Simulation summary

Q: What does DFT (r2SCAN) give for La₂Zn₃GaAl₄ (P4̄m2)?
A: The number of 4s electrons per gallium atom in filled states is 1.0, the occupied Ga 4s band centre relative to E_F is -7.13 eV, the number of 4p electrons per gallium atom in filled states is 2.4, the occupied Ga 4p band centre relative to E_F is -3.43 eV, the number of 3p electrons per aluminum atom in filled states is 2.5 and the occupied Al 3p band centre relative to E_F is -2.98 eV.

Q: What does DFT (r2SCAN) give for La₂W₃O₁₂ (C2/c)?
A: The r²SCAN bandgap excluding SOC is 4.28 eV.

Q: What does r2SCAN+U+rVV10 give for Cs₄MnSbCl₁₂ (P4/mmm)?
A: The dE_g/dP is -84.7 meV/GPa, the computed bandgap volume deformation potential α_V is 1.20 eV, the volume scaling exponent of the magnetic moment is 0.05 and the bulk modulus B is 14.1 GPa.

Q: What does r2SCAN+rVV10 give for CeCl6F2 (P-1)?
A: The computed bandgap energy is 0.42 eV.